{"compound": "α-cristobalite SiO2(101) with 4.9 single silanols per nm²", "system": "band of the antisymmetric C-H stretch of CH3 bonded to Si (4 modes per cell) at the reacting site after the step O-H* + SiMe3(NEt2) → O-SiMe2(NEt2)* + CH4, 1.6 nm² cell", "method": "rev-vdW-DF2", "remark": "the product may have lower forms", "average interatomic distance in the bonds that stretch [Å]": 1.103}
{"compound": "gaseous Ti(NH2)(NMe2)", "system": "name: amido(dimethylamido)titanium", "method": "G0W0@ωB97X-D3(BJ)//ωB97X-D3(BJ)", "remark": "not checked against measurements; a structure keeps a stray imaginary mode", "binding energy of occupied level 13 counted down from the HOMO, degenerate levels counted once [eV]": 19.8, "binding energy of occupied level 14 counted down from the HOMO, degenerate levels counted once [eV]": 22.9, "binding energy of occupied level 15 counted down from the HOMO, degenerate levels counted once [eV]": 25.0, "binding energy of occupied level 16 counted down from the HOMO, degenerate levels counted once [eV]": 27.1}